crystal & space group & system & theory & remark & result \\
\hline
H-terminated Ge(110) (one H per surface Ge atom) & - & etch step (*Ge)(*GeH)2GeH + HF(g) + H2O(g) → (*GeH)2GeHF + *GeH + H2O(g) (HF breaking the Ge-Ge back bond, with H2O as the proton's relay), in-plane cell area of 1.36 nm² & transition-state theory on r2SCAN+rVV10 & this method missed its lab check on barriers & decadic logarithm of the barrier-crossing rate constant in s⁻¹ from the adsorbed state at 25 °C -17.7; decadic logarithm of the barrier-crossing rate constant in s⁻¹ from the adsorbed state at 250 °C -5.9; decadic logarithm of the barrier-crossing rate constant in s⁻¹ from the adsorbed state at 600 °C 0.3 \\
GaN(10-10) passivated with a single OH on every outermost Ga and a single H on every outermost N & - & etch step *Ga + *NH2 + HBr(g) → *Ga-Br + NH3(g) (HBr turning NH2 into NH3; once the site has reacted with 1 HBr), in-plane cell area of 0.99 nm² & HSE06-D3(BJ)//r2SCAN+rVV10 & not checked against measurements; other bonds change too & overall reaction energy (isolated reactants to isolated products) 0.02 eV; energy of the separated products relative to the separated reactants for the best site found 0.06 eV \\
Al2SiO5 on (0001) GaN & - & added Si atom (bonded to 3 N at 1.89 to 1.91 Å; 0.7 Å into the GaN from the interface at the Ga face (0001) of GaN) at a Ga dangling bond (backed by three N) with Si in place of the Ga (charge 0; 0.7 Å into the GaN from the interface at the Ga face (0001) of GaN) in a stack & HSE06 ΔSCF & atoms' shifts narrowly missed their lab check; one small model of the interface; the frozen core made Si's shifts 12% too large in test molecules; includes this model's interface dipole & Si 2p core-level shift with respect to the mean binding energy in the interior of a-Al2SiO5 without the defect -2.16 eV \\
hydroxylated rutile SnO2(110) with surface densities of 4.7 terminal and 4.7 bridging OH per nm² & - & surface Sn atom (bonded to 5 O, and to S of the adsorbate; 1.9 Å below the adsorbate-free surface's top heavy atom) beside the adsorbed product of the step OH* + H2S → SH* + H2O, surface coverage 0.78 nm⁻² & r2SCAN on r2SCAN+rVV10 geometries & the product may have lower forms & Bader atomic charge q(Sn) in the electronic ground state 2.39 e; Bader atomic charge q(Sn) in the core-hole final state, hole charge counted 2.64 e \\
amorphous In-Ga-Zn oxide (In:Ga:Zn = 1:2:1) & - & O atom (bonded to 1 In and 2 Ga; 3.67 Å from the defect) at interstitial H (charge +1; as a hydroxyl; nearest metals In at 2.6 Å, Zn at 2.7 Å, In at 2.8 Å, Zn at 2.9 Å and In at 3.0 Å) & LAK on r2SCAN geometries & such values missed their lab check; a learned potential made the glass & nuclear quadrupole coupling constant C_Q of ¹⁷O 4.28 MHz \\
Pca2_1 HfO2 (010) slab in vacuum (4 cation layers) & - & bulk P along [001], 2 surface oxygen per face per 26 Å² cell replaced, each by 2 fluorine atoms & HSE06 on r2SCAN+rVV10 geometries & not checked against measurements; it may have no barrier to the lower form; only metastable & E_surf (mean of both faces, relative to the crystal and free HF and H2O at 0 K) -0.93 J/m^2; total energy referenced to the monoclinic (P21/c) bulk crystal and isolated HF and H2O at T = 0 K -309.3 meV per cation \\
a-In–Ga–Zn–O with cation ratio In:Ga:Zn = 2:1:2 & - & O atom (neighbours In at 2.12 Å (which has 5 O), In at 2.13 Å (5 O), In at 2.27 Å (4 O); 4.45 Å from the defect) at an O vacancy holding one H (charge 0; as H on metal; the missing O was bonded to 1 In and 3 Zn; nearest metals Zn at 1.8 Å, Zn at 2.3 Å, Zn at 2.3 Å, In at 3.1 Å and Zn at 3.6 Å) & HSE06 on r2SCAN geometries & a learned potential made the glass; this form is never the stable one in HSE06 & s-channel spin population in the atom's projector augmented-wave sphere 0.008 electrons; p contribution to the atom's net spin in its projector augmented-wave (PAW) sphere 0.067 electrons \\
second transition state in the aqueous cleavage of the Zr-O bond of Zr(OH)3-OZr(OH)3 (a cluster model of ZrO2) by two HF & - & 3 further explicit waters, etchant at 1 mol/L, its parts already together, a path on which the metal first binds the new group; at this point: H transfer & B3LYP-D4/C-PCM & the vibrations don't confirm a saddle & internuclear distance of the scissile Zr–O bond to the leaving group 2.043 Å \\
A-type lanthanum(III) oxide & - & Cu replacing La, net magnetization 1 μB (q = +1), 0 μB (q = 0) & DD-r2SCAN & it has rearranged away from the named sites; the same atoms are lower as another defect; such values missed their lab check & Franck–Condon energy EFC in final charge state +1, from the ground-state geometry of initial charge state 0 1.04 eV; Huang–Rhys factor on the q = +1 potential energy surface, starting from the q = 0 structure 38; effective phonon energy ħΩ in charge state +1, along the +1/0 configuration coordinate 22 meV; Franck–Condon energy EFC in final charge state 0, from the ground-state geometry of initial charge state +1 1.20 eV; Huang–Rhys factor on the q = 0 potential energy surface, starting from the q = +1 structure 41; effective phonon energy ħΩ in charge state 0, along the +1/0 configuration coordinate 24 meV \\
4H-SiC & P63mc & S on C's site next to a vacancy of Si, on the hexagonal site of C and the quasi-cubic site of Si, net spin 2 μB at charge 0 and 1 μB at charge -1 & DD-r2SCAN & the spin is unsure; from an extrapolated curve; such barriers missed their lab check, and real ones can be far lower & classical e⁻ capture barrier (CCD curve crossing, q_initial = 0) 0.94 eV \\
hydroxylated α-Al2O3(0001) surface with 15.3 bridging OH groups per nm² & - & C atom (in a molecule with no bond to the surface; bonded to 3 H and C; one of 8 alike) of intact adsorbed Hf(NEt2)4, surface coverage 0.73 nm⁻² & r2SCAN ΔSCF on r2SCAN+rVV10 geometries & its lab check passed, but had no case like this & C 1s core ionization energy (relative to the vacuum level of the surface with no adsorbate, calibrated using one experimental peak) 289.20 eV \\
reaction CH3CH(CH3)OH* → CH3C(CH3)OH* + H* on Ru(0001) precovered with 1.3 COD per nm² & - & 1.59 nm² cell, cod: 1,5-cyclooctadiene & harmonic transition-state theory on r2SCAN+rVV10//rev-vdW-DF2 & the same calculation in rev-vdW-DF2 missed its lab check on clean surfaces' barriers; may be too fast, as any rise to the separated fragments isn't counted & log10(k1/s⁻¹), forward step, T = 200 °C 5.2; log10(k1/s⁻¹), forward step, T = 300 °C 6.5; log10(k1/s⁻¹), forward step, T = 400 °C 7.4 \\
F-Si(100)(2×1) with one Si-F bond on each dimer atom & - & one impact of a neutral 5 eV F atom, at normal incidence onto a 0 K slab, aimed 0.1 Å from the highest Si, flight line 0.59 Å from F (1.5 Å above the top) and 0.10 Å from Si (at the top), depth below the top host atom, heights above it negative & r2SCAN molecular dynamics & the total energy wasn't well conserved; one trajectory, not a mean & projectile's kinetic energy 1.2 fs into the simulation 5.23 eV; projectile's kinetic energy 9.9 fs into the simulation 5.16 eV; projectile's kinetic energy 18.8 fs into the simulation 4.16 eV; projectile's kinetic energy 32.9 fs into the simulation 1.38 eV; projectile's kinetic energy 48.7 fs into the simulation 1.66 eV; projectile's kinetic energy 66.1 fs into the simulation 1.54 eV \\
fcc Ir Σ5(001) twist GB with C solute & - & interstitial segregant, 2.71 atoms/nm² of boundary & PBEsol + Landauer transport & the same calculation in r2SCAN missed its lab check on pure metals' clean boundaries; may not be converged & solute-induced increase in specific grain boundary resistance -0.024 fΩ m²; RA product 0.577 fΩ m²; average probability of electron reflection 54.1 %; Landauer–Büttiker conductance per unit area 0.9369 ×10¹⁵ S/m² \\
gaseous SbH2(SMe) & - & name: dihydrido(methanethiolato)antimony & binary-encounter-Bethe (BEB) theory on G0W0 levels//ωB97X-D3(BJ) & not checked against measurements & total EI cross section (10 eV) 0.259 Å²; total EI cross section (12 eV) 1.31 Å²; total EI cross section (15 eV) 3.32 Å²; total EI cross section (20 eV) 6.58 Å²; total EI cross section (30 eV) 10.6 Å²; total EI cross section (50 eV) 13.0 Å² \\
bare m-ZrO2(001) surface & - & ordered monolayer of the sulfonic acid C18H38O3S (R-SO3H → RSO3* + H*, R = octadecyl, H* on a surface anion), areal density 2.48 nm⁻², 2-molecule supercell & rev-vdW-DF2 & this kind of calculation missed its lab check; such changes were mostly too negative; the surface may rebuild to a lower form; includes a rearrangement of the surface & change in work function after coating, taken as the vacuum-level step with band bending neglected -1.03 eV \\
a-HfO2/a-Al2O3 stack & - & O atom (bonded to 3 Al at 1.73 to 1.87 Å; 4.8 Å from the defect's centre; 4.2 Å into the amorphous Al2O3 from the interface) at an O vacancy (charge 0; 3.1 Å into the amorphous Al2O3 from the interface) in a stack & r2SCAN ΔSCF on HSE06 geometries & atoms' shifts narrowly missed their lab check; one small model of the interface & ΔBE (O 1s, same atom, with defect minus without) -0.08 eV \\
a vacancy of O at the 180° domain wall on (010) in polar orthorhombic (Pca21) Hf0.5Zr0.5O2 & - & with the tetragonal pattern kept and the polar layers in register, cations ordered in planes that alternate along c, at +1% biaxial strain across the polar axis, charge 0, defect at (0.25, 0.75, 0.25) of the non-polar parent's cell, 3-fold O site, one defect per 53 Å² of wall, wall moving with oxygen staying in its cation tetrahedron & LDA on r2SCAN+rVV10 geometries & not checked against measurements; may be far too low, as this method favours a form midway through the step & migration barrier for the domain-wall step through the defect, easier direction 0.058 eV; activation energy for the domain wall to step through the defect (harder direction) 0.067 eV; pristine-wall migration barrier for the same area of wall 0.138 eV \\
product complex of the gas-phase silylation Co(tmeda)Cl2 + SiH2Cl2 → Co(SiHCl2)(tmeda)Cl + HCl & - & quartet; tmeda: tetramethylethylenediamine & ωB97X-D3(BJ) & - & H–Cl distance (bond formed in the reaction) 1.31 Å; Mayer bond order for the hydrogen–chlorine bond established in the course of the reaction 0.88 \\
oxygen vacancy (V_O) in the vicinity of the GeO2/Ge(110) interface & - & within a-GeO2, 4.4 Å beyond interface 1, first shell of 2 Ge & HSE06 & one site in one model & total spin moment in charge state +2 0.00 Bohr magnetons; shortest Ge···Ge separation across the vacancy, charge state +2 5.48 Å \\
α-quartz SiO2(0001) with 9.7 geminal silanols per nm² & - & reaction O-H* + Si2Cl6 → O-Si(SiCl3)Cl2* + HCl (first ligand exchange; SiCl3 = trichlorosilyl), 1.44 nm² cell & r2SCAN+rVV10 & - & Si–O distance for the bond formed in the reaction, in the product 1.62 Å; H–O distance for the bond formed in the reaction, in the product 0.97 Å \\
antipolar orthorhombic (Pbca) HfO2 with Sr on 6.25% of the cation sites and W on 6.25% of the cation sites & - & stress-free, one quasi-random Hf28Sr2W2O64 cell & r2SCAN+rVV10 & - & volume per cation site 33.35 Å^3 \\
MgZnSe2 & P-4m2 & N replacing Se, ordered alloy, elemental reference states for all atomic chemical potentials & r2SCAN+rVV10 with HSE06 band edges & not checked against measurements & formation energy ΔEf with the Fermi level at the center of the bandgap 2.40 eV; lowest-formation-energy charge state at midgap -1 e \\
monoclinic ZrO2 (P21/c) alloyed with La and V at 9.38% and 9.38% of the metal sites, respectively & - & zero pressure, one Zr26La3V3O64 SQS & HSE06 & not checked against measurements & calculated band gap (counting any defect levels) 3.80 eV \\
cristobalite-like GeSe2 & I-42d & Sc on Ge's site, with the pure elements as reservoirs & HSE06 & a hybrid suits this metal reservoir poorly; not checked against measurements & formation energy ΔEf with the Fermi level at the center of the bandgap -2.65 eV; lowest-formation-energy charge state at midgap -1 e; energy of formation for net charge +1 with the electron chemical potential at the VBM -2.48 eV; energy of formation for net charge -1 with the electron chemical potential at the VBM -1.43 eV \\
amorphous oxide of In and Ga in the atomic ratio 2:1 & - & O atom (bonded to 3 In and 1 Ga at 1.96 to 2.34 Å), non-defective cell, melt-quench realization 8 & r2SCAN with semicore states & such values missed their lab check; a learned potential made the glass & nuclear quadrupole coupling constant C_Q of ¹⁷O 3.00 MHz \\
ZrSiO4 & I41/amd & Al on Si's site next to interstitial H, charge +1, spin 1/2, about C1 symmetry, nucleus: O with 1 Al at 1.81 Å and 2 Zr at 2.23 to 2.34 Å, with the most spin & PBEsol on HSE06 geometries & - & ¹⁷O Fermi contact term -17.7 MHz; axial component of the ¹⁷O hyperfine tensor, (A∥ − A_iso)/2 -68.7 MHz; CQ(¹⁷O) -6.57 MHz; spin density integrated over the atom's Voronoi cell 0.472 electrons \\
As in place of Si at the coincident-lattice interface between the Si-terminated (111) face of NiSi2 and the N-terminated (111) face of TiN & - & solute on an Si site, 1.7 Å from the interface, 0.88 nm²/solute, 7:12 matched surface cells, rotated 10.9°, TiN strained by -2.8%/-2.8% & r²SCAN & not checked against measurements; an idealized interface, with no sites tried inside the TiN & E_seg vs. substitutional solute in bulk NiSi2 (E_seg < 0: segregation favored) -0.48 eV \\
pristine (111) facet of Al & - & ordered monolayer of the phosphonic acid C8H19O3P (R-PO(OH)2 → RPO3H* + ½ H2, R = octyl), areal density 3.63 nm⁻², 1-molecule supercell & r2SCAN+rVV10 on rev-vdW-DF2 geometries & not checked against measurements; a thicker slab binds a little more weakly & reaction energy per molecule relative to the uncoated surface and gas-phase molecules (negative = favorable) -3.10 eV \\
gaseous NiH(dmap) & - & name: (1-dimethylamino-2-propoxo)hydridonickel & G0W0@ωB97X-D3(BJ)//ωB97X-D3(BJ) & not checked against measurements & binding energy of occupied level 43 counted down from the HOMO, degenerate levels counted once 29.8 eV; binding energy of occupied level 44 counted down from the HOMO, degenerate levels counted once 29.9 eV \\
gaseous Ni(Me-amd)2⁺ & - & doublet, cation of: bis(N,N'-dimethylacetamidinato)nickel & PBE0-D3(BJ)//ωB97X-D3(BJ) & - & relative electronic energy of the quartet state (doublet = 0) 0.67 eV \\
glassy Ga2O3 & - & O atom (bonded to 3 Ga; 3.65 Å from the defect) at an O vacancy (charge 0; the missing O was bonded to 3 Ga; nearest metals Ga at 1.7 Å, Ga at 1.7 Å, Ga at 2.1 Å, Ga at 3.1 Å and Ga at 3.2 Å) & HSE06 on r2SCAN geometries & such values missed their lab check; a learned potential made the glass & nuclear quadrupole coupling constant C_Q of ¹⁷O 4.94 MHz \\